DFT results

Sn2CGe (P-4m2), Sb substituting for Ge, 1 in 8
functional: optB88-vdW
average DOS within approximately ±0.4 eV of the Fermi level: 0.224 states/eV per atom

TiNbC2 (P4/mmm, tetragonal)
functional: MACE-MPA-0 (machine-learned potential)
compression modulus: 295 GPa

Au2Na (Fd-3m), neutral Na vacancy, 24-atom cell
functional: PBEsol
average DOS within approximately ±0.4 eV of the Fermi level: 0.252 states/eV per atom

Cd2Hg2ZnTe5 (R3m, rhombohedral)
functional: PET-OMAD-S (machine-learned potential)
elastic modulus C44: 11.86 GPa

Ga2InN3 (R3), P substituting for N (site 1 of 4), 1 in 12
functional: MACE-MPA-0+D3(BJ) (machine-learned potential)
substitution energy E_sub: 1.19 eV

LiBi (P4/mmm), (110) surface, 4.7 Å film
functional: PBEsol
remark: doubtful
surface energy: 0.46 J/m²

HfO2 (P42/nmc), under +0.5% of biaxial strain in the (001) plane
functional: PBEsol
a-axis length: 3.570 Å
unit cell dimension c: 5.120 Å

Al3As2Bi (I-4m2, tetragonal)
functional: HSE06@PBE
calculated bandgap: 1.27 eV

PbO (P4/nmm, tetragonal), atomically thin sheet, 1 layer
functional: LDA
remark: doubtful: it includes the strain energy of another functional's geometry
E_form: -1.11 eV atom⁻¹

HfTi3N2 (Amm2), (010) surface, 3.5 Å film
functional: PET-OMAD-S (machine-learned potential)
surface energy: 2.15 J/m²

fcc Cu, substitutional Fe atom (Fe_{Cu}), 1 in 27
functional: PBEsol
a-axis length: 3.555 Å
average distance from the dopant site to its 12 nearest neighbors: 2.500 Å
volume change per atom: -0.274 %

Ti5C2N3 (Immm, orthorhombic), (010) facet, 6.4 Å film
functional: PBE
⟨dNN⟩: 2.081 Å
z_max − z_min of the slab's atomic positions: 4.406 Å
closest atom–atom distance: 1.990 Å